The Sc_C defect in zincblende silicon carbide (1×10²⁰ cm⁻³ defects in the +1 charge state, Sc displaced on relaxation into an interstitial–vacancy-like pair, without phonon–carrier scattering) was studied in r2SCAN + T-matrix and Boltzmann transport (remark: this method missed its lab check on dopants that give free carriers; the defect's scattering is probably a little low; may not be converged in the phonon mesh), where its decrease in the lattice contribution to the thermal conductivity at 300 K equals 61 % and its additional thermal resistivity at 300 K equals 3.1 m K/kW.